Calculated properties

Formula & Space group & Theory & Result \\
\hline
Ti7TaC4 & R3m, #160 & GGA-PBEsol & elastic constant C33 310.6 GPa; elastic constant C44 62.93 GPa; Poisson's ratio (Hill average) 0.295; longitudinal speed of sound in a polycrystal 6.441 km/s; transverse speed of sound in a polycrystal 3.473 km/s; elastic Debye temperature 489.8 K \\
InRh2NiC & P4/mmm & GGA-PBEsol & elastic constant C33 326.5 GPa; elastic constant C44 42.62 GPa; Poisson's ratio (Hill average) 0.366; longitudinal speed of sound in a polycrystal 5.615 km/s; transverse speed of sound in a polycrystal 2.582 km/s; elastic Debye temperature 371.2 K \\
Ba2CuAuO4 & P4/mmm & HSE06 hybrid DFT & elastic constant C33 122.8 GPa; elastic constant C44 20.42 GPa; largest spin moment on one atom 0.605 μB; Poisson's ratio (Hill average) 0.217; longitudinal speed of sound in a polycrystal 3.308 km/s; transverse speed of sound in a polycrystal 1.990 km/s \\
Ba2BiI & R-3m, #166 & r2SCAN meta-GGA & elastic constant C33 26.55 GPa; elastic constant C44 14.03 GPa; Poisson's ratio (Hill average) 0.256; longitudinal speed of sound in a polycrystal 2.620 km/s; transverse speed of sound in a polycrystal 1.500 km/s; elastic Debye temperature 137.2 K \\
NbPtMo2S8 & P-6m2, #187 & r2SCAN+D3(BJ) & elastic constant C33 50.19 GPa; elastic constant C44 11.94 GPa; Poisson's ratio (Hill average) 0.276 \\
Ti3W2Ru & P4/mmm, #123 & GGA-PBEsol & elastic constant C33 303.5 GPa; elastic constant C44 78.08 GPa; Drude plasma energy (mean over directions) 6.553 eV; Drude plasma energy (in the basal plane) 7.183 eV; Drude plasma energy (along c) 5.062 eV; resistivity times mean free path, ρλ (mean over directions) 5.993 10⁻¹⁶ Ω m² \\
Ir2Te & P63/mmc, #194 & GGA-PBEsol & elastic constant C33 280.6 GPa; elastic constant C44 74.54 GPa; Poisson's ratio (Hill average) 0.365; longitudinal speed of sound in a polycrystal 4.325 km/s; transverse speed of sound in a polycrystal 1.996 km/s; elastic Debye temperature 254.1 K \\
Ta2P3 & P-6m2, #187 & HSE06 hybrid DFT & elastic constant C33 444.8 GPa; elastic constant C44 108.6 GPa; Poisson's ratio (Hill average) 0.264; longitudinal speed of sound in a polycrystal 5.554 km/s; transverse speed of sound in a polycrystal 3.145 km/s; elastic Debye temperature 407.6 K \\
TaHfInC & P-6m2, #187 & HSE06 hybrid DFT & elastic constant C33 282.3 GPa; elastic constant C44 112.5 GPa; Poisson's ratio (Hill average) 0.225; longitudinal speed of sound in a polycrystal 5.082 km/s; transverse speed of sound in a polycrystal 3.028 km/s; elastic Debye temperature 393.2 K \\
TiTaAl & P63/mmc, #194 & GGA-PBEsol & elastic constant C33 340.1 GPa; elastic constant C44 73.70 GPa; Drude plasma energy (mean over directions) 2.912 eV; Drude plasma energy (in the basal plane) 2.691 eV; Drude plasma energy (along c) 3.310 eV; resistivity times mean free path, ρλ (mean over directions) 22.79 10⁻¹⁶ Ω m² \\
LaAgSi & I41md, #109 & GGA-PBEsol & elastic constant C33 152.3 GPa; elastic constant C44 34.97 GPa; Poisson's ratio (Hill average) 0.336; longitudinal speed of sound in a polycrystal 4.385 km/s; transverse speed of sound in a polycrystal 2.178 km/s; elastic Debye temperature 256.0 K \\
Hf2Ti2Ru & R-3m, #166 & HISS & elastic constant C33 330.3 GPa; elastic constant C44 98.66 GPa; Poisson's ratio (Hill average) 0.231; longitudinal speed of sound in a polycrystal 5.361 km/s; transverse speed of sound in a polycrystal 3.169 km/s; elastic Debye temperature 398.9 K \\
SrAu3Ag2 & P6/mmm, #191 & GGA-PBEsol & elastic constant C33 175.2 GPa; elastic constant C44 30.32 GPa; Drude plasma energy (mean over directions) 5.710 eV; Drude plasma energy (in the basal plane) 4.932 eV; Drude plasma energy (along c) 7.012 eV; resistivity times mean free path, ρλ (mean over directions) 13.82 10⁻¹⁶ Ω m² \\
gallium orthovanadate (GaVO4) & I-4, #82 & r2SCAN meta-GGA & elastic constant C33 38.89 GPa; elastic constant C44 4.07 GPa; Poisson's ratio (Hill average) 0.133; longitudinal speed of sound in a polycrystal 2.856 km/s; transverse speed of sound in a polycrystal 1.859 km/s; elastic Debye temperature 225.6 K \\
Lu2Sn & P63/mmc, #194 & GGA-PBEsol & elastic constant C33 134.7 GPa; elastic constant C44 33.98 GPa; Drude plasma energy (mean over directions) 4.003 eV; Drude plasma energy (in the basal plane) 3.257 eV; Drude plasma energy (along c) 5.181 eV; resistivity times mean free path, ρλ (mean over directions) 11.23 10⁻¹⁶ Ω m² \\
Ra2SeF2 & I4/mmm & GGA-PBEsol & elastic constant C33 79.38 GPa; elastic constant C44 14.13 GPa; Poisson's ratio (Hill average) 0.311; longitudinal speed of sound in a polycrystal 3.064 km/s; transverse speed of sound in a polycrystal 1.604 km/s; elastic Debye temperature 181.2 K \\